Cr3 F6 Li8 Si6(114) slab [I4/mmm] by DFT (r2SCAN) -> work function 3.10 eV
Nb3 O6 Y1(0001) slab [P6₃22] by DFT (r2SCAN) -> work function 2.86 eV
C5 Nb5 Zr1(101) slab [C2/m] by DFT (r2SCAN) -> work function 3.69 eV
Mg2 N1 Sb1(010) slab [Cmcm] by DFT (r2SCAN) -> work function 4.94 eV
Co1 Ni1 Sc2(331) slab [Fm3̄m] by r²SCAN+rVV10 -> work function 3.66 eV
LiPdGa [P-3m1], (10-10) surface by DFT (r2SCAN) -> work function 2.78 eV
MoB4 [P63/mmc], (20-21) surface by DFT (r2SCAN) -> work function 5.18 eV
C4 Hf3 Y1(211) slab [Pm3̄m] by DFT (r2SCAN) -> work function 2.71 eV
Ga1 Pt4 Zn3(011) slab [Pmmm] by r²SCAN+rVV10 -> work function 5.06 eV
B1 Hf3 P3 Sc2(101̄0) slab [P6₃/mcm] by DFT-PBEsol -> work function 4.05 eV
N5 Y6(131) slab [C2/m] by DFT (r2SCAN) -> work function 2.24 eV
Mo3C2 [Pnnm], (031) surface by DFT (r2SCAN) -> work function 4.24 eV